Calculated properties

Formula & System & Method & Remark & Result \\
\hline
decomposition of adsorbed CH₂NH to adsorbed CHNH and adsorbed H on the nitrogen-terminated (10-11) face of ε-TaN & - & r2SCAN+rVV10//rev-vdW-DF2 & not checked against measurements & reaction energy (each species adsorbed separately) -0.69 eV \\
the reaction SiH2Cl2* → SiHCl2* + H* on Si/Ti-terminated C54-TiSi2(131) (axes a < b < c) & - & rev-vdW-DF2 & not checked against measurements & reaction energy (each species adsorbed separately) -0.55 eV \\
the reaction CH3NCH2CH2N* → CH2NCH2CH2N* + H* on Al/Ni-terminated NiAl(110) & - & r2SCAN+rVV10//rev-vdW-DF2 & not checked against measurements & reaction energy (each species adsorbed separately) 0.18 eV \\
reaction Co(tmeda)Cl2* + H* → Co(tmeda)Cl* + HCl* on Al/Co-terminated CoAl(110) & tmeda: tetramethylethylenediamine & r2SCAN+rVV10//rev-vdW-DF2 & this method puts whole depositions too far uphill; the energy of spin polarization is rev-vdW-DF2's; the slab's lower magnetic state isn't used & reaction energy (each species adsorbed separately) 1.18 eV \\
reaction Ru(CH3NC(CH2)NCH3)(Me-amd)(CO)2* → Ru(Me-amd)(CO)2* + CH3NC(CH2)NCH3* on Ru(10-11) & Me-amd: N,N'-dimethylacetamidinate & optB88-vdW//rev-vdW-DF2 & this method puts whole depositions too far uphill & reaction energy (each species adsorbed separately) -0.87 eV \\
otherwise adsorbate-free Si(111)-2×2 with adatoms & reaction Cl* + H* → HCl(g) (recombinative desorption) at an adatom and the nearest rest atom (Ge-Cl and Ge-H), surface cell area 1.54 nm² & rev-vdW-DF2//r2SCAN+rVV10 & not checked against measurements & reaction energy (to the separated products) 1.37 eV; reaction energy (to the adsorbed products, before desorption) 1.63 eV; desorption energy of the gaseous product -0.26 eV \\
SiO₂ (amorphous, Si-CH₃ coverage 4.1 nm⁻²) & etch step (*O)3Si(CH3) + H2O(g) → (*O)3Si(OH) + CH4(g) (H2O replacing CH3), Si site, reactant r(Si-O) = 1.62, 1.64, 1.67 Å and r(Si-C) = 1.85 Å, rupture of the 1.85 Å bond, A_cell = 1.45 nm² & HSE06-D3(BJ)//r2SCAN+rVV10 with a CCSD(T) cluster correction & not checked against measurements; may include the release of crowding strain; one patch of a glass that a learned potential made; one site of one small amorphous model & reaction energy (from the separated reactants to the separated products) -1.21 eV; reaction energy (from the separated reactants to the adsorbed products, before desorption) -1.45 eV; desorption energy of the gaseous product 0.24 eV \\
reaction AlCl* + H* → Al* + HCl* on Al-terminated θ-CuAl2(001) & - & rev-vdW-DF2 & this method puts whole depositions too far uphill & reaction energy (each species adsorbed separately) 1.22 eV \\
amorphous TiO2 & reaction Ti-O + NH3 → Ti-NH2 + H-O of one molecule with one Ti-O bond, at one 2.02 Å bond picked as typical, with the attacked Ti bonded to 6 O, and the leaving O to 3 Ti at angles of 109° and 129° to the bond & PBE0-D3(BJ) on r2SCAN+rVV10 geometries & the same calculation in r2SCAN+rVV10 missed its lab check on reaction energies; a learned potential made the glass; other bonds change too; the search is unsure in glasses with a metal; the attacked bond doesn't fully break & reaction energy (from the free gas and the empty glass, negative if favourable) 1.43 eV \\
CHCHCHCHCHCO* + O* → CCHCHCHCHCO* + OH* step on the (111) surface of Rh & - & r2SCAN+rVV10//rev-vdW-DF2 & not checked against measurements; the slab's lower magnetic state isn't used & reaction energy (each species adsorbed separately) -0.01 eV \\
ring-opening reaction of cyclo[C(O)CCCHCHCHCHCH]* to adsorbed CCCHCHCHCHCHCO over Cu(111) & - & optB88-vdW//rev-vdW-DF2 & not checked against measurements & reaction energy (each species adsorbed separately) 0.23 eV \\
Si(100)-(2×1), with one H on each dimer atom & reaction Hf(MeCp)2Me2 → Hf(MeCp)2Me* + Me* (opening one of the surface's Si-Si bonds; Hf(MeCp)2Me2 = dimethylbis(methylcyclopentadienyl)hafnium), 1.18 nm² cell & ωB97M-V//r2SCAN+rVV10 & not checked against measurements; a structure isn't fully relaxed & reaction energy (from the separated reactants to the adsorbed products) -0.59 eV \\
bare TiN(100) & reaction [CH3O]* + Mo(NtBu)2(NMe2)2 → NMe2* + [CH3O]Mo(NtBu)2(NMe2) (Mo(NtBu)2(NMe2)2 = bis(tert-butylimido)bis(dimethylamido)molybdenum) at a full inhibitor layer of trimethoxy(propyl)silane (bound by Si(nPr)(OMe)3 → SiC5H13O2* + CH3O*; 1.7 per nm²), 1.78 nm² cell & optB88-vdW//r2SCAN+rVV10 & not checked against measurements & reaction energy (from the separated reactants to the adsorbed products) 0.07 eV; reaction energy (from the separated reactants to the separated products) 0.73 eV \\
7 at.% F-doped silica glass (SiOF) modeled as Si₃₆F₈O₆₈ & reaction Si-F + HF → Si-F + HF of one molecule with one Si-F bond, single representative site, d(Si–F) = 1.59 Å, attacked Si coordination: 1 F + 3 O, leaving F coordination: 1 Si & r2SCAN+rVV10 & this method missed its lab check on reaction energies; the glass is a bond-switching model; an exchange, so it measures only a rearrangement of the glass & reaction energy (from the free gas and the empty glass, with the by-product removed to the gas, negative if favourable) 0.00 eV \\
the reaction CH3CH2CH2* → CH3CH2CH* + H* on Si-terminated tetragonal MoSi2(112) & - & RPBE//rev-vdW-DF2 & not checked against measurements & reaction energy (each species adsorbed separately) 0.50 eV \\
bare (110) face of molybdenum & reaction [C2H5O]* + Hf(NMe2)4 → NMe2* + [C2H5O]Hf(NMe2)3 (Hf(NMe2)4 = tetrakis(dimethylamido)hafnium) at a full inhibitor layer of ethanol (bound by EtOH → C2H5O* + ½ H2; 5.9 per nm²), 1.54 nm² surface unit cell & r2SCAN+rVV10 & not checked against measurements; the separated products may be too high & reaction energy (from the separated reactants to the separated products) 0.55 eV \\